Calculated properties

CaBiMn2O6 [Pmn21] was studied in r²SCAN+U, where its energy of formation equals -2.12 eV per atom.

TlAg2AlF6 [R-3] was studied in r2SCAN, where its energy of formation equals -2.41 eV per atom.

Within r2SCAN, BaReO4 [I41/a] is found to have an energy of formation of -2.35 eV per atom.

BaSrPBr [R3m] was studied in r²SCAN+rVV10, where its energy of formation equals -1.83 eV per atom.